Computed values

Q: What does PBEsol on HSE06 geometries give for interstitial W (W_i) in α-Al2O3 (R-3c, #167) (charge +1, spin 1/2, about Ci symmetry, nucleus: Al with 6 O at 1.83 to 1.98 Å, 3.69 Å from the atom with the most spin, mean of 2 alike) (remark: the isotropic part lacks core polarization)?
A: The isotropic hyperfine parameter a for ²⁷Al is 4.85 MHz and the axial hyperfine coupling constant b of ²⁷Al with A∥ = a + 2b is 0.58 MHz.